Simulation summary

## O interstitial near the amorphous HfO₂/amorphous InGa₃Zn₂O₈ interface, 1.1 Å into the amorphous InGa3Zn2O8 from interface 1, bonded to 1 Hf + 1 O at charge +2, bonded to 1 Ga + 1 Hf + 1 In at charge -2, Fermi level at the VBM of amorphous InGa3Zn2O8, against O2 molecules
HSE06 results
remark: one site in one model; not checked against measurements
formation energy (charge +2): -1.84 eV
formation energy (charge +1): -0.49 eV
formation energy (charge 0): 0.92 eV

## amorphous SiO₂ with a surface OH density of 4.1 nm⁻², gain peak (mostly the C-H stretch of CH2 bonded to C and N; the higher in wavenumber of 2 such) in the infrared difference spectrum (after less before, reacting groups only, field normal to the surface, 20 cm-1 line width) of the step O-H* + SiMe3(NC4H8) → O-SiMe2(NC4H8)* + CH4, 1.5 nm² cell
r2SCAN+rVV10 results
remark: such values missed their lab check in r2SCAN+rVV10; one small patch, and a learned potential made the glass; the product may have lower forms
harmonic wavenumber: 3020 cm-1

## Y₂O₃(111) (bixbyite, fluorinated, 3.1 bridging F/nm²), etch step *YF + *O + HF(g) + HF(g) → *YF-F + *O-H + HF(g) (HF splitting its H-F bond over YF and O, with a second HF as the proton's relay), at a site with one Y that starts bonded to O at 2.21, O at 2.27, O at 2.30, O at 2.32, O at 2.34 and F at 2.40 Å, 1.94 nm² cell
r2SCAN+rVV10 results
length of the new Y-F bond in the product: 2.16 Å
length of the new O-H bond in the product: 1.00 Å

## Ru(0001)-p(2×2)-O (θ = 1/4, hcp sites), surface Ru atom (bonded to O and 9 Ru, and to Si of the adsorbate; 1.1 Å below the adsorbate-free surface's top heavy atom) beside the adsorbed product of the step Si2Cl6 → SiCl3* + SiCl3* (SiCl3 = trichlorosilyl), coverage 0.99 per nm²
r2SCAN on r2SCAN+rVV10 geometries results
remark: the product may have lower forms
Bader charge of Ru (ground state): -0.11 e
Bader charge of Ru (with the core hole, counting its charge): -0.41 e

## otherwise H-covered Si(110), band of the umbrella of CH3 bonded to Si (one mode per cell) at the reacting site after the step Ga(CH3)3(g) → Ga(CH3)2* + CH3* (at two bonded surface atoms (bare Si and bare Si)), 1.3 nm² cell
rev-vdW-DF2 results
remark: the product may have lower forms
harmonic wavenumber: 1216 cm-1

## MoSi2 in I4/mmm, dissolved Re, rich limits set by the pure elements or spontaneous vacancies, ignoring other compounds
optB86b-vdW on r2SCAN geometries results
remark: the same calculation in r2SCAN missed its lab check; may not be converged with the cell's size; this route is in doubt
equilibrium activation energy of diffusion by Mo vacancies, from its most stable site (Mo-rich): 9.54 eV
equilibrium activation energy of diffusion by Mo vacancies, from its most stable site (Si-rich): 8.16 eV

## second transition state in the aqueous oxidation of the Si-Si bond of SiH(NH2)2-SiH3 (a cluster model of silicon-rich nitride) by HO2⁻, 3 further explicit waters, etchant at 1 mol/L, multistep oxidation; at this point: Si-O forms, Si-Si breaks and O-O breaks
B3LYP-D4/C-PCM results
Si-Si distance (bond to the leaving group): 2.451 Å
magnitude of the imaginary frequency: 477 cm-1

## SiMe3(NMe2) adsorbed on bare tetragonal W2N(001), of the β-Mo2N type, coverage 0.68 per nm², intact
rev-vdW-DF2 results
remark: the surface is metastable, as it has a lower form; at best metastable, as a reacted form is lower in r2SCAN+rVV10
shortest bond from adsorbate N to surface W: 2.37 Å

## amorphous In-Ga oxide (In:Ga = 1:1), O atom (bonded to 2 In and 2 Ga; 3.31 Å from the defect) at interstitial H (charge -1; as a hydroxyl; nearest metals In at 2.4 Å, Ga at 2.4 Å, Ga at 2.5 Å, Ga at 2.8 Å and Ga at 3.1 Å)
HSE06 on r2SCAN geometries results
remark: such values missed their lab check; a learned potential made the glass; it may ionize in a larger cell; metals trap two of the electrons, and in HSE06 such forms are almost never as stable as charge +1
quadrupole coupling C_Q of ¹⁷O: -2.37 MHz

## P-for-W substitution in amorphous W₂C, mean over sites
RPBE on r2SCAN geometries results
remark: not checked against measurements; a learned potential made the glass
substitution energy (against bulk P and bulk W): 0.62 eV

## hydrolytic Si–N scission mediated by aqueous H₂SO₄ in a Si(OH)₃-NH₂ cluster representing silicon nitride, 3 further explicit waters, etchant at 1 mol/L, its parts already together, associative path
PBE0-D3(BJ)/SMD//B3LYP-D4 results
remark: this method missed its lab check
Gibbs energy of the reactant complex relative to the separated reactants (25 °C): -31.4 kJ/mol

## adsorbed C₂H₅ on Al-terminated Ni₂Al₃(101̄1)
rev-vdW-DF2 results
shortest bond from adsorbate C to surface Al: 2.02 Å
longest C-H bond length within the adsorbate: 1.11 Å
C-C bond length within the adsorbate: 1.53 Å

## bixbyite In2O3 in Ia-3, N on O's site, charge +2, spin 1/2, about C1 symmetry, nucleus: O with 4 In at 2.09 to 2.29 Å, 3.23 Å from the atom with the most spin
HSE06 results
isotropic ¹⁷O hyperfine coupling a: -7.20 MHz
axial ¹⁷O hyperfine coupling b (A∥ = a + 2b): -4.53 MHz
quadrupole coupling eQVzz/h of ¹⁷O: -1.45 MHz
field-gradient asymmetry η: 0.61
net spin on the atom (in its Voronoi cell): 0.025 electrons
net s spin on the atom (in its PAW sphere): 0.001 electrons

## gas-phase ion-pair formation e⁻ + Y(OH)(OEt)2 → Y(OEt)2⁺ + OH⁻ + e⁻
PBE0-D3(BJ)//ωB97X-D3(BJ) results
remark: not checked against measurements
thermochemical threshold energy at 0 K: 8.85 eV

## the gas-phase oxidative addition Ir(MeCp) + HBr → IrH(MeCp)Br
ωB97M-V//ωB97X-D3(BJ) results
remark: this method missed its lab check on transition metals' reaction enthalpies; strong spin-orbit coupling is left out
reaction enthalpy at 298 K: -362.3 kJ/mol
Gibbs energy of reaction at 100 °C and 1 bar: -302.0 kJ/mol
Gibbs energy of reaction at 200 °C and 1 bar: -285.4 kJ/mol
Gibbs energy of reaction at 300 °C and 1 bar: -268.8 kJ/mol
Gibbs energy of reaction at 400 °C and 1 bar: -252.2 kJ/mol

## monoclinic HfO₂ in #14, silicon incorporated on the hafnium sublattice paired with zirconium incorporated on the hafnium sublattice, charge +1, spin 1/2, about C1 symmetry, nucleus: Hf with 7 O at 2.02 to 2.27 Å, 2.15 Å from the atom with the most spin
HSE06 results
remark: the isotropic part lacks core polarization
principal ¹⁷⁷Hf hyperfine value (smallest in size): -6.75 MHz
principal ¹⁷⁷Hf hyperfine value (middle in size): -8.46 MHz
principal ¹⁷⁷Hf hyperfine value (largest in size): -9.16 MHz

## monoclinic ZrO₂, space group P21/c, doped with scandium (12.5% of cation sites) and containing 3.12% compensating oxygen vacancies, clamped to the polar phase's (111) plane at +2% biaxial strain, in its own lowest orientation, one quasi-random Zr28Sc4O62 cell
r2SCAN+rVV10 results
remark: not checked against measurements
mean static permittivity (at fixed strain): 20.6
static permittivity normal to the film (at fixed strain, with its long axis at about 55° to the film's normal, its twofold axis at about 55° to the film's normal and the normal within its obtuse angle): 21.7
mean optical permittivity: 4.91
lowest principal static permittivity (at fixed strain): 18.2
middle principal static permittivity (at fixed strain): 21.8
highest principal static permittivity (at fixed strain): 21.9

## bare NiAl(110), ordered monolayer of the alcohol C18H38O (R-OH → RO* + ½ H2, R = octadecyl), 3.46 molecules per nm², 2 per cell
rev-vdW-DF2 results
remark: this kind of calculation missed its lab check; such tilts were far too large
mean tilt of the tails from the surface normal: 51.5 degrees

## Al diffusion along the coincidence-site-lattice interface between Cu(111) and Ti(0001), matched at 4:3 surface cells, rotated by 30°, Ti strained by -0.6% and -0.6%
r2SCAN results
remark: this method missed its lab check; an idealized interface; may depend on the cell's width
activation energy in the easiest direction minus the bulk's: -0.35 eV
activation energy in the easiest direction minus the bulk's, plus the segregation energy: -0.37 eV

## a-InGaO (In:Ga = 1:5), Ga atom (neighbours O at 1.85, 1.89, 2.00 and 2.04 Å; H at 1.60 Å; nearest metal Ga at 2.92 Å; 1.6 Å from the defect) at an O vacancy with one H 4.1 Å away (charge +1; as H on metal; the missing O was bonded to 3 Ga; the metals nearest to the vacant site are Ga at 2.2 Å, Ga at 2.6 Å, Ga at 2.9 Å, Ga at 3.1 Å and Ga at 3.1 Å)
HSE06 on r2SCAN geometries results
remark: such values missed their lab check; a learned potential made the glass
quadrupole coupling C_Q of ⁷¹Ga: -17.2 MHz
field-gradient asymmetry η: 0.71

## initially bare Mo(110), then modified (added S: 4.8 per nm²), recoil ejection of S from the surface, kick along the outward normal to the S atom, which has 3 S-Mo bonds to the surface and is outermost, 0.84 nm² cell at 0 K
r2SCAN results
remark: this method missed its lab check on differences between elements' cohesive energies
frozen-atom removal energy (to take neutral S far away with every atom frozen): 5.85 eV

## reaction Pt(CH3)2(CO)2* → Pt(CH3)2(CO)* + CO* on Si-terminated PtSi(011) (axes b < a < c) precovered with 5.7 I per nm², 1.58 nm² cell
RPBE//rev-vdW-DF2 results
remark: the surface itself rearranges; the barrier may be too high, as the path starts above the reactants' lowest state; no saddle was found on the path; the reactant is unbound in this method, so this means little
energy of the proposed path's top above the adsorbed reactant: 1.16 eV

## am-Al₂O₃ with 7.2 F per nm² of surface, ligand transfer F* + HI → I* + HF, which hands I to a top Al atom (originally bonded to 2 O and 2 F), 1.11 nm² cell
transition-state theory on ωB97M-V//r2SCAN+rVV10 results
remark: r2SCAN+rVV10 missed its lab check on barriers; a lower path may exist; one patch of a glass that a learned potential made; the barrier may be largely the molecule's release from another site; the surface is metastable, as it has a lower form
log10 of the rate of crossing the barrier in s⁻¹ (from the gas at 1 Torr, per free site, 150 °C): -3.2
log10 of the rate of crossing the barrier in s⁻¹ (from the gas at 1 Torr, per free site, 250 °C): -2.2
log10 of the rate of crossing the barrier in s⁻¹ (from the gas at 1 Torr, per free site, 350 °C): -1.4
log10 of the rate constant of crossing the barrier in s⁻¹ (from the adsorbed state, 150 °C): 0.7
log10 of the rate constant of crossing the barrier in s⁻¹ (from the adsorbed state, 250 °C): 2.9
log10 of the rate constant of crossing the barrier in s⁻¹ (from the adsorbed state, 350 °C): 4.4

## wurtzite AlN, hafnium incorporated on the aluminum sublattice paired with zirconium incorporated on the aluminum sublattice, charge +1, spin 1/2, about C1 symmetry
PBEsol on HSE06 geometries results
net spin on all the Al atoms: 0.15 electrons
net spin on all the Hf atoms: 0.24 electrons
net spin on all the N atoms: 0.31 electrons
net spin on all the Zr atoms: 0.30 electrons